Calculated properties

| Compound | Symmetry | System | Theory | Workfunction [eV] |
|---|---|---|---|---|
| platinum monoboride(100) | I4/mmm | d_slab = 9.5 Å | PBEsol | 5.25 |
| MgNi | P63/mmc | (10-10) surface, 12.9 Å film | HSE06 | 3.88 |
| NbIr | - | (001) film, about 10 Å thick, with Hf for the outermost Nb | PBEsol | 4.07 |
| Ta2N | P-31m | (11-20) surface, 7.9 Å film | N12 | 3.55 |